Task: estimate the r²SCAN result for an O atom (bonded to 1 In, 1 Ga and 1 Zn; 3.33 Å from the defect) at an O vacancy holding one H (charge +1; as H on metal; the missing O was bonded to 1 In, 2 Ga and 1 Zn; nearest metals Ga at 1.9 Å, Zn at 2.1 Å, In at 2.3 Å, Ga at 2.5 Å and Ga at 2.9 Å) in amorphous InGaZnO4 (remark: not checked against measurements; a learned potential made the glass; without the cell's charged background, about 0.2 eV higher per unit of positive charge; with the core hole its sign may differ).
Answer: O 1s XPS binding energy shift (initial-state approximation) referenced to the mean of all O sites in the defect-free film 0.04 eV and O 1s BE shift (initial state only, same atom, defective minus pristine) 0.16 eV